Computed values

Cr1 O5 W1 (P4/n), element: Cr; PBEsol+U+V (U and V by linear response); band gap by PBEsol+U+V: 2.68 eV